Calculated properties

* gas-phase reaction Hf(CH3CH(CH3)O)4 + SiH3OH → Hf(CH3CH(CH3)O)3(OSiH3) + CH3CH(CH3)OH, second reactant: a molecular model of a lone silanol, in its smallest model; surface modeled: silica: ωB97M-V//ωB97X-D3(BJ) Eckart tunneling factor at the highest transition state (100 °C) 1, Eckart tunneling factor at the highest transition state (200 °C) 1, Eckart tunneling factor at the highest transition state (300 °C) 1, Eckart tunneling factor at the highest transition state (400 °C) 1
* the gas-phase reaction HfCp2Cl2 + cyclo[NHSiH2NHSiH2] → Hf(NHSiH2NHSiH2Cl)Cp2Cl, second reactant: a molecular model of a silazane ring of two Si; surface modeled: silicon nitride: ωB97M-V//ωB97X-D3(BJ) Eckart tunneling factor at the highest transition state (100 °C) 1, Eckart tunneling factor at the highest transition state (200 °C) 1, Eckart tunneling factor at the highest transition state (300 °C) 1, Eckart tunneling factor at the highest transition state (400 °C) 1